First-principles data

| crystal | case | functional | remark | result |
|---|---|---|---|---|
| bixbyite In2O3 | Mg_{In}-Sn_{In} associate, ground-state configuration in each charge state | HSE06 hybrid DFT | not checked against measurements | relaxation volume (charge state +1, electron reservoir at the VBM) -5.8 Å^3; relaxation volume in charge state +1 with the Fermi level at the conduction band minimum 0.1 Å^3 |
| GaAs | V_{As}-H_{i} associate, M_tot = 0 μ_B at q = +2, M_tot = 1 μ_B at q = +1, metastable state at q = +1 | HISS | one charge is never the lowest (negative U); such values missed their lab check | emission FWHM at 0 K for electron capture in charge state +2 0.09 eV; full width at half maximum of the emission band at 0 K for hole capture at charge +1 0.20 eV |